Simulation summary

CuBiW2O8 (P1, No. 1)
functional: DFT (PBEsol)
remark: doubtful
me*: 1.28 m_e

Al7As4Sb3 (R3, No. 146), +0.8% uniaxial strain along [0001]
functional: DFT (LDA)
me*: 0.35 m_e

yttrium trifluoride (Pmmn, No. 59)
functional: hybrid DFT (HSE06)
remark: doubtful
me*: 2.53 m_e

rhombohedral BiAlO3 (R3c), +1% biaxial strain in the (10-10) plane
functional: DFT (PBEsol)
me*: 0.38 m_e

Ga4Se3S (P63mc, No. 186), +2.4% uniaxial strain along [1-100], other dimensions held
functional: r2SCAN+D3(BJ)
me*: 0.17 m_e

RbCdCl2Br (P4/mmm, No. 123), +2% uniaxial strain along [001], other dimensions held
functional: DFT (PBEsol)
me*: 0.21 m_e

YLuH2O2S2 (Pm, No. 6), +1.2% biaxial strain in the (001) plane
functional: DFT (PBEsol)
me*: 1.48 m_e

Ga4GeSb2Te (Fmm2, No. 42), Fmm2 order
functional: DFT (r2SCAN)
me*: 0.03 m_e

CaAg2S2 (P-3m1, No. 164)
functional: HSE03
me*: 0.20 m_e

Al2TaNbO8 (Cm, No. 8), -2% biaxial strain in the (100) plane
functional: DFT (PBEsol)
me*: 1.57 m_e

6H-SiC (P63mc), +1.5% shear strain between [1-100] and [11-20]
functional: optB88-vdW
me*: 0.51 m_e
measured: unstrained SiC (6H, P63mc): electron mass = 0.61 m_e

Sn3Sc2Se6 (P-31m, No. 162)
functional: DFT (PBEsol)
remark: doubtful: the gap is so narrow that the bands may be inverted
me*: 0.42 m_e